* SrZnO2 (strontium zinc oxide) (Pnma), (100) face, thickness t = 14.5 Å: DFT-r2SCAN (remark: doubtful: the cells may differ in a second way, such as a distortion that only some of them made, so their differences needn't come from the stated change) CBM depth below vacuum 3.83 eV
* ordered GeS0.5Te0.5 (P21/m), (010) face, thickness t = 8.0 Å: DFT-PBEsol CBM depth below vacuum 4.26 eV